AFQMC predicts that AuAlS2 (P3m1) has an energy of cohesion of 4.013 eV atom⁻¹. AFQMC gives InSeS (C2/m) an energy of cohesion of 3.328 eV atom⁻¹. AFQMC predicts that CdI2-type silicon disulfide (P-3m1) has an energy of cohesion of 4.269 eV atom⁻¹. Experimentally, SiS2 (Ibam) has a cohesive energy of 4.21 eV per atom (heats of formation). AFQMC predicts that sphalerite zinc selenide has an energy of cohesion of 2.866 eV atom⁻¹. In the lab, ZnSe (F-43m) shows a cohesive energy of 125 kcal/mol. AFQMC predicts that cubic zinc sulfide has an energy of cohesion of 3.210 eV atom⁻¹. Measurements on it find a cohesive energy of 3.17 eV per atom (β, 298 K).